Calculated properties

Calculations on Ca5Pt2 (C2/c, no. 15) with r2SCAN yield a minimum nearest-neighbour distance of 2.871 angstrom.

Calculations on Ba2Cu2O3 (C2/m, no. 12) with HSE06 yield a minimum nearest-neighbour distance of 1.773 angstrom.

With HSE06, we obtain for Rb3LuF6 (C2/m, no. 12) a minimum nearest-neighbour distance of 2.142 angstrom.

With r2SCAN, we obtain for PdAuBi4 (P2_1/c, no. 14) a minimum nearest-neighbour distance of 2.777 angstrom.